DFT results

formula, space group, case, functional, C adsorption energy (RPBE) [eV], E_ads of CH₃ (RPBE) [eV], RPBE adsorption energy of C relative to that of CH₃ [eV]
Nb₂Mo₃Ni₇P₁₁S₂, P3m1, "(0001)-oriented surface, slab: large", RPBE, 5.10, 0.80, 4.30